FrRb2PdF5 (P4/mbm, tetragonal) / r2SCAN with spin–orbit coupling / energy separation of the spin-split valence bands 0.00 meV / k-linear spin-splitting coefficient of the valence band 0.00 eV Å / conduction-electron spin splitting 0.00 meV / SOC-induced spin-splitting parameter α (conduction band) 0.00 eV Å